Calculated properties

Task: estimate the DFT (r2SCAN) result for the (112̄0) surface plane of Al2 As1 Sb1 (P3m1, #156) (6.3 Å thick layer).
Answer: calculated band gap 0.89 eV